r²SCAN gives a vacancy–P defect pair (VSi–PSi) in α-quartz SiO2 (charge state -3) (remark: such values missed their lab check; an unsure alignment) an initial-state O 1s core-level binding energy shift relative to the pristine crystal for an atom 5.4 Å from the defect center of -0.89 eV and an initial-state O 1s core-level binding energy shift relative to the pristine crystal for an atom 6.0 Å from the defect center of -3.11 eV.
r²SCAN predicts that an O atom (bonded to 3 In and 1 Zn; 3.42 Å from the defect) at an O vacancy holding one H (charge -1; as H on metal; the missing O was bonded to 2 Ga and 1 Zn; nearest metals Ga at 1.6 Å, Zn at 1.6 Å, Ga at 1.9 Å, Zn at 3.6 Å and Ga at 3.8 Å) in amorphous form of InGaZnO4 (remark: such values missed their lab check; a learned potential made the glass; metals trap two of the electrons, and in HSE06 such forms are almost never as stable as charge +1; includes a lasting rearrangement of the glass) has a ¹⁷O QCC (C_Q) of -2.06 MHz and a quadrupole asymmetry parameter η of 0.41.
r²SCAN gives Si (Fd-3m) (under uniaxial strain perpendicular to (100), in-plane lattice parameters fixed) an E_strain at tensile strain ε = 18% of 298.5 meV per atom, an E_strain at tensile strain ε = 21% of 394.3 meV per atom, an E_strain at tensile strain ε = 24% of 498.2 meV per atom, an E_strain at tensile strain ε = 27% of 607.4 meV per atom, an E_strain at tensile strain ε = 30% of 719.6 meV per atom and an E_strain at tensile strain ε = 33% of 832.8 meV per atom.
a mean-field microkinetic model on rev-vdW-DF2 (worse than guessing on published processes) predicts that the Ru(COD)(CO)3/O3 thermal ALD process for Ru on Ru(0001) (doses: 10 Pa for 2 s then 100 Pa for 10 s, with 5 s purges, cod: 1,5-cyclooctadiene) (remark: this model missed its lab check; the model has no sink for the precursor's carbon, so any that stays limits growth; no growth of Ru, with solid RuO2 favoured; that may be false, as this functional puts deposition too far uphill) has a net growth per cycle (GPC) of Ru at 100 °C of 0.00 atoms/nm² and a net growth per cycle (GPC) of Ru at 200 °C of 0.00 atoms/nm².
HSE06 on r2SCAN+rVV10 geometries gives a free-standing HfO2 slab (parent phase: antipolar orthorhombic Pbca, orientation: (100), cation layers: 6) (Miller indices referred to a 10.0 × 5.2 × 5.0 Å cell, 1 NH3 adsorbed per 26 Å² surface cell on each side) (remark: not checked against measurements; sensitive to the arrangement of H; the k-mesh can miss a band edge) an energy from the valence band maximum to the vacuum level (average of both surfaces) of 6.12 eV, an electron affinity χ (two-surface average) of 0.80 eV and a theoretical VBM–CBM gap (counting any surface states) of 5.33 eV.